Simulation summary

formula, space group, method, heat of formation [eV atom⁻¹]
SrCuPtSn2, I-4m2, r2SCAN+SOC, -0.53